Simulation summary

We ran r2SCAN+rVV10 on the Mössbauer hyperfine parameters of 119Sn in Na2RaSnS4 (I-42m) and found that its isomeric shift of Sn referred to CaSnO3 or SnO2 is 1.25 mm/s, its quadrupole splitting ΔE_Q of Sn is -0.12 mm/s, its electric field gradient V_zz at Sn is 1.40 ×10²¹ V/m² and its EFG asymmetry parameter η at the Sn site is 0.00.
We ran DFT (r2SCAN) on the Mössbauer hyperfine parameters of 119Sn in strontium tin oxide (SrSnO3) (R-3c) and found that its isomeric shift of Sn referred to CaSnO3 or SnO2 is 0.02 mm/s, its quadrupole splitting ΔE_Q of Sn is -0.10 mm/s, its electric field gradient V_zz at Sn is 1.20 ×10²¹ V/m² and its EFG asymmetry parameter η at the Sn site is 0.00.
When the 119Sn Mössbauer spectrum of Au7In2SnBi2 (C2/m) is calculated with DFT (r2SCAN), the isomeric shift of Sn referred to CaSnO3 or SnO2 is 2.38 mm/s, the quadrupole splitting ΔE_Q of Sn is -0.62 mm/s, the electric field gradient V_zz at Sn is 6.70 ×10²¹ V/m² and the EFG asymmetry parameter η at the Sn site is 0.83.
We ran r2SCAN+rVV10 on the Mössbauer hyperfine parameters of 119Sn in CsTiSnBr6 (C2) and found that its isomeric shift of Sn referred to CaSnO3 or SnO2 is 4.00 mm/s, its quadrupole splitting ΔE_Q of Sn is 0.41 mm/s, its electric field gradient V_zz at Sn is -4.44 ×10²¹ V/m² and its EFG asymmetry parameter η at the Sn site is 0.88.
We ran DFT (r2SCAN) on the Mössbauer hyperfine parameters of 119Sn in MgAg8Sn2 (Immm) and found that its isomeric shift of Sn referred to CaSnO3 or SnO2 is 2.29 mm/s, its quadrupole splitting ΔE_Q of Sn is 0.47 mm/s, its electric field gradient V_zz at Sn is -5.63 ×10²¹ V/m² and its EFG asymmetry parameter η at the Sn site is 0.31.
We ran r2SCAN+rVV10 on the Mössbauer hyperfine parameters of 119Sn in Ag2AuSnSe4 (I-42m) and found that its isomeric shift of Sn referred to CaSnO3 or SnO2 is 1.84 mm/s, its quadrupole splitting ΔE_Q of Sn is 0.01 mm/s, its electric field gradient V_zz at Sn is -0.143 ×10²¹ V/m² and its EFG asymmetry parameter η at the Sn site is 0.00.
We ran DFT (r2SCAN) on the Mössbauer hyperfine parameters of 119Sn in La5YSn3 (P6_3/mcm) and found that its isomeric shift of Sn referred to CaSnO3 or SnO2 is 1.85 mm/s, its quadrupole splitting ΔE_Q of Sn is 0.30 mm/s, its electric field gradient V_zz at Sn is -3.58 ×10²¹ V/m² and its EFG asymmetry parameter η at the Sn site is 0.15.
We ran r2SCAN+rVV10 on the Mössbauer hyperfine parameters of 119Sn in Pt2SnSe6 (C2/m) and found that its isomeric shift of Sn referred to CaSnO3 or SnO2 is 1.58 mm/s, its quadrupole splitting ΔE_Q of Sn is 0.41 mm/s, its electric field gradient V_zz at Sn is -4.33 ×10²¹ V/m² and its EFG asymmetry parameter η at the Sn site is 0.96.
When the Mössbauer hyperfine parameters of 119Sn in SrPtSn (P-62m) is calculated with DFT (r2SCAN), the isomeric shift of Sn referred to CaSnO3 or SnO2 is 1.93 mm/s, the quadrupole splitting ΔE_Q of Sn is -0.66 mm/s, the electric field gradient V_zz at Sn is 7.32 ×10²¹ V/m² and the EFG asymmetry parameter η at the Sn site is 0.76.
We ran DFT (r2SCAN) on the 119Sn Mössbauer spectrum of Mg8In2Sn (C2/m) and found that its isomeric shift of Sn referred to CaSnO3 or SnO2 is 2.17 mm/s, its quadrupole splitting ΔE_Q of Sn is 0.32 mm/s, its electric field gradient V_zz at Sn is -3.63 ×10²¹ V/m² and its EFG asymmetry parameter η at the Sn site is 0.62.
We ran DFT (r2SCAN) on the Mössbauer hyperfine parameters of 119Sn in YAg2SnSe4 (P2/m) and found that its isomeric shift of Sn referred to CaSnO3 or SnO2 is 2.86 mm/s, its quadrupole splitting ΔE_Q of Sn is 0.10 mm/s, its electric field gradient V_zz at Sn is 1.05 ×10²¹ V/m² and its EFG asymmetry parameter η at the Sn site is 0.97.
We ran r2SCAN+rVV10 on the Mössbauer hyperfine parameters of 119Sn in Fe2SnBr6Cl2 (P-3) and found that its isomeric shift of Sn referred to CaSnO3 or SnO2 is 4.01 mm/s, its quadrupole splitting ΔE_Q of Sn is 0.05 mm/s, its electric field gradient V_zz at Sn is -0.57 ×10²¹ V/m² and its EFG asymmetry parameter η at the Sn site is 0.00.
When the Mössbauer hyperfine parameters of 119Sn in SrSnOTe (Pbcm) is calculated with r2SCAN+rVV10, the isomeric shift of Sn referred to CaSnO3 or SnO2 is 2.54 mm/s, the quadrupole splitting ΔE_Q of Sn is 1.84 mm/s, the electric field gradient V_zz at Sn is -22.2 ×10²¹ V/m² and the EFG asymmetry parameter η at the Sn site is 0.04.
When the 119Sn Mössbauer spectrum of TlAgSnBr6 (P-31c) is calculated with r2SCAN+rVV10, the isomeric shift of Sn referred to CaSnO3 or SnO2 is 1.14 mm/s, the quadrupole splitting ΔE_Q of Sn is 0.01 mm/s, the electric field gradient V_zz at Sn is -0.128 ×10²¹ V/m² and the EFG asymmetry parameter η at the Sn site is 0.00.
We ran DFT (r2SCAN) on the Mössbauer hyperfine parameters of 119Sn in CrSnSe3 (R-3) and found that its isomeric shift of Sn referred to CaSnO3 or SnO2 is 2.92 mm/s, its quadrupole splitting ΔE_Q of Sn is -0.28 mm/s, its electric field gradient V_zz at Sn is 3.37 ×10²¹ V/m² and its EFG asymmetry parameter η at the Sn site is 0.00.
When the Mössbauer hyperfine parameters of 119Sn in CuAu6Sn (P4/mmm) is calculated with DFT (r2SCAN), the isomeric shift of Sn referred to CaSnO3 or SnO2 is 2.19 mm/s, the quadrupole splitting ΔE_Q of Sn is -0.19 mm/s, the electric field gradient V_zz at Sn is 2.27 ×10²¹ V/m² and the EFG asymmetry parameter η at the Sn site is 0.00.